First-principles data

compound  symmetry  expt.  theory  enthalpy of formation [eV/atom]
LiCuO2  C2/m  -  r²SCAN  -1.25
ScPd2Si2  I4/mmm  -  r²SCAN  -0.84
ordered Cd0.5Zn0.5GeP2  I-4  -  HSE  -0.21
Sc3ZnC  Pm-3m  -  r²SCAN  -0.52
HfVO4  P2/c  -  r2SCAN+U  -3.17
Y5Ge6  Cmmm  -  r2SCAN+rVV10  -0.90
Zr3SnO8  P-43m  -  r²SCAN  -3.23
ZrP2Se6  R3  -  r2SCAN+rVV10  -0.59
MnCO3  P2/c  MnCO3 (amorphous): formation enthalpy -882.8 kJ/mol (298 K)  r2SCAN+U  -1.82
Ag2CdSiTeSe3  Cm  -  r2SCAN+rVV10  -0.34
Y2GaAs  Cmcm  -  r²SCAN  -1.27
GaHf3N2  R3m  -  r²SCAN  -1.31